DFT results

| Crystal | Space group | Case | Theory | Atomic volume [Å3/atom] |
|---|---|---|---|---|
| tetragonal ordered PbHf0.5Zr0.5O3 | P4/mmm | - | PBE | 14.4 |
| half-Heusler LuPdBi | F-43m | - | PET-OMat-S (machine-learned potential) | 24.6 |
| monoclinic ordered Ga0.75Al0.25As0.5Sb0.5 | Cm | - | r²SCAN | 25.8 |
| rhombohedral Bi3Sb (bismuth antimonide) | R3m | +1% biaxial strain in the (0001) plane | PET-OMAD-S (machine-learned potential) | 33.5 |